Simulation summary

- Nb(110) slab, initially bare, with N surface coverage of 19.6 atoms per square nanometre, reaction 1/2 N2(g) → N(surface), 0.92 nm² cell: RPBE//r2SCAN+rVV10 (remark: r2SCAN+rVV10 missed its lab check) average reaction energy from zero to this coverage -1.94 eV, average reaction energy from 13.0 per nm² to this coverage -1.69 eV